First-principles data

According to r2SCAN+rVV10 on rescaled rev-vdW-DF2 geometries, C substituting for one Ni atom 3.4 Å beneath the (100) surface of ferromagnetic Ni (structural relaxation displaces carbon from the site) (remark: the same calculation in rev-vdW-DF2 missed its lab check on pure metals) has a substitutional formation energy (C from CH₄(g) − 2 H₂(g), Ni to ferromagnetic solid Ni) of 3.54 eV and a segregation energy E_seg with respect to the same type of site at a depth of 5.2 Å (negative if this site is favoured) of -0.02 eV.
According to RPBE on rescaled rev-vdW-DF2 geometries, Ru in place of one Rh atom 2.2 Å below the stepped Rh(211) surface (remark: the same calculation in rev-vdW-DF2 missed its lab check on pure metals) has a reaction energy ΔE for host + Ru(s) → Ru-substituted host + Rh(s) of 0.01 eV and a segregation energy E_seg with respect to the same type of site at a depth of 4.5 Å (negative if this site is favoured) of -0.04 eV.
At the RPBE on rescaled rev-vdW-DF2 geometries level, Zr in place of one Ru atom 2.1 Å below the Ru(0001) surface (remark: the same calculation in rev-vdW-DF2 missed its lab check on pure metals) shows a reaction energy ΔE for host + Zr(s) → Zr-substituted host + Ru(s) of -0.68 eV and a segregation energy E_seg with respect to the same type of site at a depth of 4.2 Å (negative if this site is favoured) of -0.45 eV.
At the BEEF-vdW on rescaled rev-vdW-DF2 geometries level, Ru in place of one Ti atom 2.8 Å below the Si/Ti-terminated C54-TiSi2(131) surface (axes a < b < c) (remark: the same calculation in rev-vdW-DF2 missed its lab check on pure metals) shows a reaction energy ΔE for host + Ru(s) → Ru-substituted host + Ti(s) of 0.43 eV and a segregation energy E_seg with respect to the same type of site at a depth of 4.6 Å (negative if this site is favoured) of 0.20 eV.
At the BEEF-vdW on rescaled rev-vdW-DF2 geometries level, a single tin solute atom on a substitutional site 1.4 Å below the (100) surface of molybdenum (remark: the same calculation in rev-vdW-DF2 missed its lab check on pure metals) shows a formation energy of substitutional Sn on the Mo site (relative to bulk solid α-Sn and Mo) of 0.51 eV and a segregation energy E_seg with respect to the same type of site at a depth of 4.6 Å (negative if this site is favoured) of -0.57 eV.
According to r2SCAN+rVV10 on rescaled rev-vdW-DF2 geometries, substitutional Hf on one Al site 4.7 Å below the Al-terminated θ-CuAl₂(001) surface (remark: the same calculation in rev-vdW-DF2 missed its lab check on pure metals) has a reaction energy ΔE for host + Hf(s) → Hf-substituted host + Al(s) of -0.40 eV.
According to BEEF-vdW on rescaled rev-vdW-DF2 geometries, O_Sc in Al₃Sc(111) (Al/Sc-terminated, site depth 2.6 Å) (structural relaxation displaces oxygen from the site) (remark: the same calculation in rev-vdW-DF2 missed its lab check on pure metals; metastable, as the impurity lies lower away from the site) has a ΔE for host + H₂O(g) → host with O replacing one Sc + H₂(g) + Sc(s) of 1.41 eV and a segregation energy E_seg with respect to the same type of site at a depth of 4.9 Å (negative if this site is favoured) of -0.51 eV.
At the r2SCAN meta-GGA level, amorphous Ti₄₂C₁₇N₄₁ with one Ti atom replaced by Hf (averaged over sites) (remark: not checked against measurements; a learned potential made the glass) shows an E_f of the substitutional defect relative to bulk Hf and bulk Ti of 0.19 eV.